First-principles data

Task: estimate the DFT-PBEsol result for ordered Li2BaAs0.5P1.5 [Amm2, #38].
Answer: average bond length from P to its 5 closest atoms 2.545 angstrom

Task: estimate the DFT-PBEsol result for the Cs4RuO4 (0 1 0) surface [C2/m, #12] (9.9 Å film).
Answer: E_vac − E_CBM 2.77 eV

Q: What does r²SCAN+rVV10 give for Be_{Co} in gamma′-TaCo3 (1 in 24)?
A: The energy of substitution is 0.06 eV.

Task: estimate the hybrid DFT (HSE06) result for P_{Se} (next to 1 Rh and 2 Sb) in a sheet of RhSbSe4 (1 in 24) (remark: doubtful: it includes the strain energy of another functional's geometry).
Answer: energy of substitution 1.60 eV

Q: What does DFT (r2SCAN) give for In substituting for Zn in CaZnHf2N4 [Cmcm] (1 in 4)?
A: The unit-cell parameter a is 3.261 angstrom, the unit cell dimension b is 10.95 angstrom, the cell length c is 11.54 angstrom, the ⟨dNN⟩ (dopant site, 4-fold coordination) is 2.089 angstrom and the relative change in mean atomic volume is 3.002 %.

Task: estimate the HSE12 result for a (110) film of Mg4ZnGa (about 12 Å thick, with Al for the outermost Ga).
Answer: theoretical energy band gap 0.00 eV

Experiment gives undoped CdSnAs2 (chalcopyrite, I-42d) a band gap of 0.26 eV (298 K).
Task: estimate the HISS result for Gd_{Cd} in chalcopyrite cadmium tin arsenide (1 in 8).
Answer: theoretical largest gap near EF 0.658 eV and theoretical ε(lowest unoccupied) − ε(highest occupied) 0.000 eV

Task: estimate the DFT (r2SCAN) result for LaRh3Ga2 [P6/mmm, #191].
Answer: unit-cell parameter a 5.646 angstrom and cell length c 3.801 angstrom

Task: estimate the hybrid DFT (HSE06) result for MgMnPd6 [I4mm].
Answer: magnetic moment per atom 0.70 μB per atom

Task: estimate the PET-OMat-S (machine-learned potential) result for Mn2Zn5 [C2/c] (remark: not the ground state).
Answer: mean atomic volume 14.2 Å3/atom

Q: What does r²SCAN+D3(BJ) give for the (100) surface of LaPtInGa2 [P4/nmm] (8.8 Å film)?
A: The workfunction is 4.04 eV.

Q: What does MEAM (force field) give for Ag5Cu4 [Fmmm, #69]?
A: The bulk modulus is 122 GPa.